DFT results

compound, symmetry, system, method, remark, result, experiment
cubic perovskite yttrium orthoaluminate, -, -, DFT (r2SCAN), -, bulk modulus 222 GPa, YAlO3 (Pnma): bulk modulus 192 GPa
CrFe3O6, R3, "+2% biaxial strain in the (0001) plane, other dimensions held", DFT-PBE, -, net moment 0.20 μB per atom, -
Pb3SnSTe3, P4/mmm, -, SevenNet-l3i5 (machine-learned potential), -, bulk modulus 39 GPa, -
PbPS3, P21/c, -, PET-OMat-S (machine-learned potential), -, volume 24.4 Å³ per atom, -
antimony trisulfide (Sb2S3), -, free-standing 2D crystal, PET-OMAD-S (machine-learned potential), -, mean in-plane Young's modulus of the sheet 50.48 N/m, -
SnPb2S3, I4/mmm, -1.5% uniaxial strain along [001], DFT-PBE, doubtful: the gap is so narrow that the bands may be crossed or inverted, calculated band gap 0.02 eV, -
silver cobalt oxide (AgCoO2), R-3m, -, PET-OMat-S+D3(BJ) (machine-learned potential), -, volume 10.9 Å³ per atom, -
Mo4SSeTe6, P3m1, -1.6% biaxial strain in the (0001) plane, r²SCAN+rVV10, -, volume 23.4 Å³ per atom, -
TiSi2O6, C2, -, DFT-PBE, -, mean distance from the Ti site to its 4 nearest neighbours 1.816 Å, -
VMoN2, P3m1, P3m1 order with 12% unlike pairs, DFT-PBE, -, density of states within about 0.4 eV of the Fermi level 0.400 states/eV per atom, -
ordered In0.5Ga0.5As, Cm, -, DFT-PBE, -, lattice constant a 21.97 Å; lattice constant b 4.225 Å; lattice constant c 7.315 Å; density 5.204 g/cm³; mean distance to the nearest neighbour 2.537 Å; β of the conventional cell 109.4 °, -
Hf2SnSiO8, P-1, -0.5% biaxial strain in the (010) plane, PET-OMat-S+D3(BJ) (machine-learned potential), -, "energy relative to the unstrained cell 0.635 meV/atom; mean in-plane stress, positive in tension -1.851 GPa", -